Calculated properties

Cl3Si (C2/m, #12) was studied in r2SCAN+D3(BJ), where its minimum optical phonon frequency ω_min at the Γ point (imaginary modes negative) equals 28.97 cm⁻¹.
Within rev-vdW-DF2, hexagonal titanium diboride is found to have a minimum optical phonon frequency ω_min at the Γ point (imaginary modes negative) of 514.0 cm⁻¹.
As6Ga5In (P3m1, #156) (uniaxial [0001] strain of -1%) was studied in r2SCAN, where its minimum optical phonon frequency ω_min at the Γ point (imaginary modes negative) equals 35.24 cm⁻¹.
Within PBE+D3, AlAsIn2P2 (P3m1, #156) is found to have a minimum optical phonon frequency ω_min at the Γ point (imaginary modes negative) of 40.93 cm⁻¹.
Within PBE, a nanosheet of tungsten(IV) selenide is found to have a minimum optical phonon frequency ω_min at the Γ point (imaginary modes negative) of 168.4 cm⁻¹.
NaFeAs (P4/nmm) (-2% uniaxial strain along [001]) was studied in PBE (remark: doubtful), where its minimum optical phonon frequency ω_min at the Γ point (imaginary modes negative) equals 140.2 cm⁻¹.
Ge2HfO8Zr (P-4m2, #115) was studied in MACE-MPA-0 (machine-learned potential), where its minimum optical phonon frequency ω_min at the Γ point (imaginary modes negative) equals -83.73 cm⁻¹.
Within LDA, SiSn (Pmma) (-1% uniaxial strain along [010]) (remark: doubtful: the k-mesh, or the interpolation on it, may be too coarse) is found to have a minimum optical phonon frequency ω_min at the Γ point (imaginary modes negative) of -55.64 cm⁻¹.
Within PET-OMat-S (machine-learned potential), AsSbSeTe2 (Cm, #8) (remark: doubtful: it relaxed to a cell whose proportions differ from the given one's by over 8%) is found to have a minimum optical phonon frequency ω_min at the Γ point (imaginary modes negative) of 36.95 cm⁻¹.
zinc-blende AlP (F-43m) (+2.25% biaxial strain in the (001) plane, other dimensions held) was studied in PET-OMAD-S (machine-learned potential), where its minimum optical phonon frequency ω_min at the Γ point (imaginary modes negative) equals 407.9 cm⁻¹.
Ga2AsBi (P-4m2) (-2.25% biaxial strain in the (110) plane) was studied in AM05, where its minimum optical phonon frequency ω_min at the Γ point (imaginary modes negative) equals 42.40 cm⁻¹.
Mg3SSe2 (P3m1) (-1.5% uniaxial strain along [11-20], other dimensions held) was studied in PBE, where its minimum optical phonon frequency ω_min at the Γ point (imaginary modes negative) equals 47.71 cm⁻¹ and its mean high-frequency relative permittivity equals 4.451.
CoFe (P-6m2, #187) ((0001)-plane biaxial strain: -1%) was studied in PBE, where its minimum optical phonon frequency ω_min at the Γ point (imaginary modes negative) equals 40.96 cm⁻¹.
Within PET-OMat-S (machine-learned potential), Sr2ZrTiO6 (P4/mmm) (at 10 GPa) is found to have a minimum optical phonon frequency ω_min at the Γ point (imaginary modes negative) of -211.3 cm⁻¹.
MoSb2W (P-3m1, #164) was studied in MACE-MPA-0 (machine-learned potential), where its minimum optical phonon frequency ω_min at the Γ point (imaginary modes negative) equals 20.19 cm⁻¹.
Within MACE-MPA-0+D3(BJ) (machine-learned potential), CdZnO2 (P3m1) (+1% biaxial strain in the (0001) plane) is found to have a minimum optical phonon frequency ω_min at the Γ point (imaginary modes negative) of 65.51 cm⁻¹.
Hg3Mg2S5 (Imm2, #44) was studied in SevenNet-l3i5 (machine-learned potential), where its minimum optical phonon frequency ω_min at the Γ point (imaginary modes negative) equals 25.71 cm⁻¹.
Cd2STe (P3m1, #156) was studied in LDA, where its minimum optical phonon frequency ω_min at the Γ point (imaginary modes negative) equals 27.39 cm⁻¹.
Within LDA, a nanosheet of titanium(IV) selenide (lattice fixed to that of SnSe2) is found to have a minimum optical phonon frequency ω_min at the Γ point (imaginary modes negative) of -72.29 cm⁻¹.
Within MACE-MPA-0 (machine-learned potential), YAlO3 (Cm) is found to have a minimum optical phonon frequency ω_min at the Γ point (imaginary modes negative) of 77.99 cm⁻¹.
Within r2SCAN, hcp Cd (P63/mmc) is found to have a minimum optical phonon frequency ω_min at the Γ point (imaginary modes negative) of 35.24 cm⁻¹.
CsCl-type AlPd (uniaxial [110] strain of +0.8%) was studied in MEAM (force field), where its minimum optical phonon frequency ω_min at the Γ point (imaginary modes negative) equals 253.8 cm⁻¹.
Within r2SCAN, Al3As2Sb (P3m1, #156) ((10-10)-plane biaxial strain: +1%) is found to have a minimum optical phonon frequency ω_min at the Γ point (imaginary modes negative) of 58.05 cm⁻¹.
Within rigid-ion Morse (force field), zinc tin trioxide (Cm, #8) is found to have a minimum optical phonon frequency ω_min at the Γ point (imaginary modes negative) of -52.18 cm⁻¹.